crystal; symmetry; system; functional; result
LaAu2ZnGe; I-4m2; -; PBEsol; "density of states within about 0.2 eV of the Fermi energy 0.429 states/eV per atom; Voigt–Reuss–Hill shear modulus 26.05 GPa; polycrystalline Young's modulus (Hill) 72.15 GPa; C11 156.0 GPa; C12 60.59 GPa; C13 96.76 GPa"
TiPtCu; P-6m2; -; r²SCAN+SOC; "density of states within about 0.2 eV of the Fermi energy 0.910 states/eV per atom; mean Fermi speed 4.102 10⁵ m/s"
D022 VAl3; I4/mmm; -; TM; "density of states within about 0.2 eV of the Fermi energy 0.234 states/eV per atom; mean Fermi speed 1.997 10⁵ m/s"
LaNi2Ga2; I4/mmm; -; HSE06; density of states within about 0.2 eV of the Fermi energy 0.666 states/eV per atom
HfZr2B6; P6/mmm; -; MS2; density of states within about 0.2 eV of the Fermi energy 0.095 states/eV per atom
NbW4Mo; C2/m; uniaxially strained by -3% along [010]; vdW-DF2; "density of states within about 0.2 eV of the Fermi energy 0.443 states/eV per atom; energy difference ΔE with respect to the unstrained lattice 13.89 meV per atom; uniaxial stress (+ tensile, − compressive) -8.323 GPa"
GaInNAs; Pmn21; -1% biaxial strain in the (001) plane; MS1; "density of states within about 0.2 eV of the Fermi energy 0.022 states/eV per atom; energy difference ΔE with respect to the unstrained lattice 1.552 meV per atom; direction-averaged in-plane stress σip (positive for tension) -1.283 GPa"
HfZrSi2; Amm2; -; WC; "density of states within about 0.2 eV of the Fermi energy 0.263 states/eV per atom; mean Fermi speed 4.935 10⁵ m/s"
MoW3; Immm; on the lattice of TaW3; rev-vdW-DF2; "density of states within about 0.2 eV of the Fermi energy 0.498 states/eV per atom; mean Fermi speed 7.029 10⁵ m/s"
NbVMo4; Cmmm; -; optB88-vdW; density of states within about 0.2 eV of the Fermi energy 0.552 states/eV per atom
SrNiGa3; I4mm; -; LDA; density of states within about 0.2 eV of the Fermi energy 0.479 states/eV per atom
Zr3HfN4; Pmm2; -; r²SCAN; density of states within about 0.2 eV of the Fermi energy 0.259 states/eV per atom
Ti3Bi2; R-3m; -; HSE06; density of states within about 0.2 eV of the Fermi energy 0.481 states/eV per atom
VTiCN; R3m; at 5 GPa; r²SCAN; "density of states within about 0.2 eV of the Fermi energy 0.401 states/eV per atom; mean Fermi speed 4.456 10⁵ m/s"
TiTa7; P4/mmm; cell parameters taken from TiMo7; r²SCAN; density of states within about 0.2 eV of the Fermi energy 1.300 states/eV per atom
Ge3S2Se3Te; P3m1; -; r²SCAN-L; density of states within about 0.2 eV of the Fermi energy 0.313 states/eV per atom